First-principles data

Q: What does r2SCAN+rVV10 give for a shorted capacitor of polar (Pca21) ZrO2 (001) between Mo(110) electrodes (8 cation planes thick, bcc Mo strained to fit the film, abrupt single-domain model, polarization counted from cubic fluorite, polarized from bottom to top, with one O moved from the film's outermost layer into the electrode at the bottom interface, one per 80 Å², neutral cell, planes counted from the interface that the polarization points away from) (remark: not checked against measurements)?
A: The average cation Bader charge in cation layer 7 is 2.67 e and the average cation Bader charge in cation layer 8 is 2.25 e.

Q: What does DFT-r2SCAN give for Si on O's site in wurtzite BeO (P63mc) (remark: this charge state isn't settled)?
A: The distance of the Si atom from the lattice site, charge +6 is 1.59 Å, the r_min(Si–Be), charge state q = +1 is 2.06 Å and the distance of the Si atom from the lattice site, charge +1 is 0.11 Å.